Formula, Space group, Case, Functional, C–Ga interatomic distance (2 closest Ga neighbours) [Å], C–Ga bond-stretching force constant (2 nearest Ga neighbours) [eV/Å²], Carbon–gallium separation for the 3rd to 4th closest neighbouring gallium atoms [Å], Spring constant for stretching between carbon and the 3rd to 4th closest gallium atoms [eV/Å²]
α-Ga2O3, R-3c, "C on O's site, charge -1, 1 unpaired electron", HSE06, 1.92, 12.9, 2.05, 5.1